Simulation summary

Compound, Space group, Case, Method, Remark, "(+1/0) transition level above the valence band maximum under +2% biaxial (001) in-plane strain, for the lowest-energy orientation [eV]"
diamond cubic Si, Fd-3m, "Se on Si's site next to Zn on Si's site, in its lowest form at each charge", hybrid DFT (HSE06), a charge isn't stable at this strain, -0.045